First-principles data

With r²SCAN+rVV10, we obtain for Y2Pt2Cu (space group Immm) (remark: doubtful: the average over energy may be far from the value at the Fermi level itself, and can even change the other way) a D(E) averaged from about 0.2 eV below to about 0.2 eV above E_F of 0.503 states/eV per atom.
With DFT-LDA, we obtain for Zr2SSeTe2 (space group P3m1, No. 156) a D(E) averaged from about 0.2 eV below to about 0.2 eV above E_F of 0.266 states/eV per atom.
With MACE-MPA-0 (machine-learned potential), we obtain for Mg3Cd3S4Se2 (space group P3m1, No. 156) a formation energy of -0.98 eV per atom.
With HISS, we obtain for SrPd2Al3 (space group P6/mmm) a min. optical phonon freq. at Γ (imag. as negative) of 98.72 cm-1.
As measured, unstrained Cu2ZnSiS4 (α) has a band gap of 3.0 eV (approximate value). Calculations on Cu2ZnSiS4 (space group Pc) (-1.2% biaxial strain in the (100) plane) with DFT-LDA yield a calculated energy band gap of 1.57 eV.
With PBEsol+SOC, we obtain for Cu3Ti (space group Pm-3m, No. 221) a D(E) averaged from about 0.2 eV below to about 0.2 eV above E_F of 1.446 states/eV per atom, a largest atomic spin magnetic moment of 0.591 Bohr magnetons and a magnitude of the largest atomic orbital magnetic moment of 0.005 Bohr magnetons.
Calculations on Zr3TaN (space group Pm-3m) with DFT (PBEsol) yield a min. optical phonon freq. at Γ (imag. as negative) of 130.8 cm-1.
With HSE06 hybrid DFT, we obtain for Ge5SSe2Te2 (space group R3m, No. 160) (+2% biaxial strain in the (0001) plane, other dimensions held) a calculated energy band gap of 0.66 eV.